Calculated properties

Q: What does r²SCAN give for Ba2Mn3ZnGe4 (space group P4/nmm)?
A: The shear modulus is 45 GPa and the tensile modulus is 107 GPa.

Task: estimate the r²SCAN result for orthorhombic RhHfO2(BO3) (space group Pna21, no. 33).
Answer: ΔE_f -2.49 eV/atom

Task: estimate the r²SCAN result for Si3S4 (space group P212121).
Answer: ΔE_f -0.62 eV/atom

Task: estimate the r²SCAN result for tetragonal TiIn2Sn (space group P4/mmm, no. 123).
Answer: calculated density 7.07 g/cm³, energy above the lowest-energy combination of other phases 112 meV/atom, energy of cohesion 3.29 eV/atom and total DOS at the Fermi energy 0.53 per eV per atom